Computed values

Compound; System; Method; Remark; Result
clean Si0.75Ge0.25(001)-2×1; band of the symmetric Ge-H stretch of GeH3 bonded to Si (one mode per cell) at the reacting site after the step GeH4(g) → GeH3* + H* (at the two atoms of one dimer (bare Si and bare Si)), 2.4 nm² cell; r2SCAN+rVV10; the product may have lower forms; "mean length of the stretching bonds 1.533 Å; Cartesian force constant between the bond's two atoms (along the bond) 15.4 eV/Å²"
bcc Mo(110)–fcc Cu(111) heterointerface (interfacial N, Γ = 7.8 atoms/nm²); stack order bottom → top, 11:14 coincidence-lattice match, strained by at most 1.7%, twist angle 4° between consecutive crystals' close-packed rows; PBEsol; "the same calculation in r2SCAN missed its lab check; an idealized interface"; work of separation (at the weakest cut) 2.33 J/m²
gas-phase reaction W(NEt2)6 + NH3 → W(NH2)(NEt2)5 + HNEt2; -; r2SCAN-D4//PBE0-D3(BJ); "not checked against measurements; the barrier from the reactants' complex may be much higher"; activation enthalpy at 298 K (one step, from separated reactants) 272.7 kJ/mol
bare Mo(110); "O atom (in C5MoO5; bonded to C, and to 2 Mo of the surface) of the adsorbed product of the step Mo(CO)6 → Mo(CO)5* + CO*, coverage 0.89 per nm²"; r2SCAN ΔSCF on r2SCAN+rVV10 geometries; "not checked against measurements; the product may have lower forms"; "core-level O 1s binding-energy shift (relative to O bonded to C in gaseous hexacarbonylmolybdenum, after adding the adsorbate-free surface's work function) -3.90 eV; initial-state part of the O 1s shift (relative to O bonded to C in gaseous hexacarbonylmolybdenum, after adding the adsorbate-free surface's work function) -0.87 eV; final-state (screening) part of the O 1s shift (relative to O bonded to C in gaseous hexacarbonylmolybdenum, after adding the adsorbate-free surface's work function) -3.03 eV"
amorphous Ga-Zn oxide (Ga:Zn = 1:1); -; r²SCAN; "a learned potential made the glass; not checked against measurements"; mean electron effective mass 0.270 m_e
gas-phase dissociative electron attachment e⁻ + GaMe(nBu) → Ga(nBu) + CH3⁻; -; ωB97M-V//ωB97X-D3(BJ); not checked against measurements; thermochemical threshold energy at 0 K 1.38 eV
Al0.75Sc0.25N:Y (8.33 cat%), layered hexagonal structure with the layers fixed flat; εxx = εyy = +3% referred to the wurtzite phase's (0001) plane, one SQS realization, Al32Sc12Y4N48; r2SCAN+rVV10; -; "mean Bader charge of Al 2.51 e; mean Bader charge of Y 1.94 e; mean Bader charge of Sc 1.87 e; mean Bader charge of N -2.30 e"
low quartz (SiO2); point defect Pt_i, overall spin moment 1 μB when the defect charge is -1, 0 μB when it is -2, metastable arrangement when it is -2; HISS; "one charge is never the lowest (negative U); such barriers missed their lab check, and real ones can be far lower"; "classical capture barrier from the configuration-coordinate curves (electron capture at charge -1) 0.00 eV; Marcus capture barrier (electron capture at charge -1) 0.00 eV"
SiO2 over Si3N4; "Si atom (bonded to 3 N at 1.76 to 1.84 Å; 1.4 Å from the defect's centre; 1.3 Å into the amorphous Si3N4 from the interface) at an O vacancy (charge 0; 0.4 Å into the amorphous Si3N4 from the interface) in a stack"; PBEsol ΔSCF on HSE06 geometries; "atoms' shifts narrowly missed their lab check; one small model of the interface; the frozen core made Si's shifts 12% too large in test molecules"; "core-level Si 2p binding-energy shift (relative to the mean line inside the amorphous Si3N4 without the defect) 0.30 eV; initial-state part of the Si 2p shift (relative to the mean line inside the amorphous Si3N4 without the defect) 0.56 eV; final-state (screening) part of the Si 2p shift (relative to the mean line inside the amorphous Si3N4 without the defect) -0.26 eV"
amorphous In-Ga-Zn oxide (In:Ga:Zn = 2:1:1); "H atom (neighbours Zn at 1.73 Å (which has 3 O), In at 1.95 Å (4 O), In at 2.28 Å (5 O); nearest O at 2.87 and 2.89 Å) at an O vacancy holding one H (charge -1; as H on metal; the missing O was bonded to 3 In and 1 Zn; nearest metals Zn at 1.9 Å, In at 2.2 Å, In at 2.2 Å, In at 2.8 Å and Zn at 3.5 Å)"; r²SCAN; "such values missed their lab check, which had only other elements; a learned potential made the glass; it may ionize in a larger cell; metals trap two of the electrons, and in HSE06 such forms are almost never as stable as charge +1"; "quadrupole coupling C_Q of ²H 0.040 MHz; field-gradient asymmetry η 0.64"
dissociation step *CHCHC → *CHC + *CH on O/Rh(111) with 7.9 O atoms per nm² already on the surface; surface cell area 1.01 nm²; r2SCAN+rVV10//rev-vdW-DF2; "not checked against measurements; the layer rearranges into a higher form than its reference, and a lower one may exist; the search may have missed a lower arrangement of the layer; the slab's lower magnetic state isn't used"; reaction energy (each species adsorbed separately) 0.37 eV
parallel-plate capacitor of wurtzite-type Al0.67Sc0.33N(0001) with both Pt(111) plates grounded; 8 cation planes thick, ordered alloy with zigzag chains of the rarer cation, fcc Pt strained to fit the film, abrupt single-domain model, with Al in place of all the outermost cations at its top interface; LDA on r2SCAN+rVV10 geometries; "not checked against measurements; such voltages were far off in lab checks, mostly with the wrong sign"; built-in voltage (top electron barrier minus bottom, at zero displacement field) -0.03 V
MgO; Li_Mg-V_O complex, lowest-energy configuration for each charge state; DD-r2SCAN; not checked against measurements; "transition level above valence band (0/-1) 5.74 eV; pressure coefficient of the transition level's height above the valence band (0/-1) 9 meV/GPa; pressure coefficient of the transition level's depth below the conduction band (0/-1) 55 meV/GPa"
gas-phase reaction Sn(NH2)4 → Sn(NH2)3 + NH2; -; r2SCAN-D4//PBE0-D3(BJ); not checked against measurements; bond dissociation enthalpy at 298 K 273.3 kJ/mol
adsorbed InCl3 on clean anatase-TiO2(101); intact molecule, surface coverage 0.86 nm^-2; rev-vdW-DF2//r2SCAN+rVV10; "not checked against measurements; counts from the monomer, though the vapour can be largely dimers"; adsorption energy (negative if bound) -1.84 eV
gas-phase reaction GeMe3(Me-amd) → GeMe3 + Me-amd; Me-amd: N,N'-dimethylacetamidinato; a collision-limit estimate on PBE0-D3(BJ); not checked against measurements; "log10 of an upper bound on the high-pressure rate constant in s⁻¹ (200 °C) -14.7; log10 of an upper bound on the high-pressure rate constant in s⁻¹ (300 °C) -8.6; log10 of an upper bound on the high-pressure rate constant in s⁻¹ (400 °C) -4.3"